Simulation summary

According to MACE-MPA-0+D3(BJ) (machine-learned potential), a (110) slab of zinc-blende aluminium nitride (7.8 Å film) has an E_surf of 2.65 J m⁻².

According to PBEsol, neutral Va(Ta) in a sheet of TaWSe₄ (36-atom cell, from the pure elements) (remark: doubtful: it includes the strain energy of another functional's geometry) has a formation energy of 5.65 eV.